Simulation summary

amorphous SiO$_{2}$ film surface with an areal OH density of 4.1/nm², reaction O-[C3H9Si]* + Cu(dmap)2 → O-Cu(dmap)* + [C3H9Si]dmap (Cu(dmap)2 = bis(1-dimethylamino-2-propoxo)copper) at a full inhibitor layer of (dimethylamino)trimethylsilane (bound by SiMe3(NMe2) + H* → SiC3H9* + C2H7N; 2.8 per nm²), 1.45 nm² cell by r2SCAN+rVV10 (remark: an unconfirmed saddle; one patch of a glass that a learned potential made; the slab has a lower form) → q$_{Bader}$ of the reacting Si atom at the transition state 3.03 e, q$_{Bader}$ of the reacting Cu atom at the transition state 1.09 e